{"formula": "Sn3S2I2", "sg": "C2/m, no. 12", "xc": "r2SCAN + SOC", "r²SCAN bandgap including SOC [eV]": 1.05}
{"formula": "C16H18O2", "sg": "Fdd2, no. 43", "xc": "r2SCAN+rVV10", "stiffness coefficient c11 [GPa]": 18.2, "stiffness coefficient c12 [GPa]": 7.3, "stiffness coefficient c13 [GPa]": 11.1, "stiffness coefficient c22 [GPa]": 13.5, "stiffness coefficient c23 [GPa]": 7.4, "stiffness coefficient c33 [GPa]": 20.0}
{"formula": "MoNb9O25", "sg": "C2, no. 5", "xc": "r2SCAN+U", "bulk modulus B0 [GPa]": 161}
{"formula": "LaB2O4Br", "sg": "P-1, no. 2", "xc": "r²SCAN", "energy separation between the two highest valence bands [eV]": 0.61}
{"formula": "Al3La6S14", "sg": "P3, no. 143", "xc": "r²SCAN", "remark": "metallic, and in good metals electrons carry most of the heat", "bulk/shear modulus ratio": 2.26, "longitudinal sound velocity vL [km s⁻¹]": 4.84, "shear-wave speed cs [km s⁻¹]": 2.55, "mean sound velocity vm [km s⁻¹]": 2.85, "Debye temperature TD [K]": 296, "minimum phonon thermal conductivity [W/mK]": 0.67}
{"formula": "Pt2Rh4V", "sg": "C2/m, no. 12", "xc": "r²SCAN", "principal EFG component Vzz at the V site [×10²¹ V/m²]": -0.84, "EFG asymmetry (V)": 0.91, "absolute value of eQV_zz/h at the vanadium nucleus [MHz]": 1.06, "highest-frequency V NQR line [MHz]": 0.207}
{"formula": "InCdPS", "sg": "R3m, no. 160", "xc": "r2SCAN+rVV10", "in-plane (ab) electron effective mass [m_0]": 0.12, "electron effective mass along c [m_0]": 0.12}
{"formula": "BiCa3O6", "sg": "R-3, no. 148", "xc": "r²SCAN", "absolute value of the spin moment μS at the O site (SOC included) [μ_B]": 0.16, "total spin moment (SOC included) [μB per formula unit]": 1.00}